First-principles data

Formula & Symmetry & System & Functional & Remark & Pair binding energy (positive when binding is favorable) [eV] \\
\hline
Mo & Im$\bar{3}$m & Mg_Mo + O_i defect complex, 108-site supercell, pair separation 2.20 Å, 4 common host neighbors, O coordinated by 5 Mo & r2SCAN meta-GGA & not checked against measurements; the interaction reaches far, so further shells and periodic images may matter & 0.769 \\
Ru & P6$_{3}$/mmc & pair of boron and oxygen interstitials, pair at 4.85 Å in a cell of 96 lattice sites, no bridging host atoms, 6 Ru in the first shell of B, 4 in that of O & PBEsol on rescaled r²SCAN geometries & not checked against measurements; may not be converged with the cell's size & 0.045 \\